Calculated properties

At the DFT (r2SCAN) level, fergusonite YNbO4 (space group C2/c) shows a mean onsite force constant of the yttrium atoms of 211 N/m, a mean onsite force constant of the niobium atoms of 599 N/m and a mean onsite force constant of the oxygen atoms of 221 N/m.
According to DFT (r2SCAN), Ag2Cr2SnS6 (space group C2/m) has a mean onsite force constant of the silver atoms of 82 N/m, a mean onsite force constant of the chromium atoms of 196 N/m, a mean onsite force constant of the tin atoms of 180 N/m and a mean onsite force constant of the sulfur atoms of 150 N/m.
At the r2SCAN+rVV10 level, InF4 (space group C2/m) shows a mean onsite force constant of the indium atoms of 340 N/m and a mean onsite force constant of the fluorine atoms of 147 N/m.
At the DFT (r2SCAN) level, Th(AsO4)F (space group C2/m) shows a mean onsite force constant of the thorium atoms of 315 N/m, a mean onsite force constant of the arsenic atoms of 800 N/m, a mean onsite force constant of the oxygen atoms of 256 N/m and a mean onsite force constant of the fluorine atoms of 90 N/m.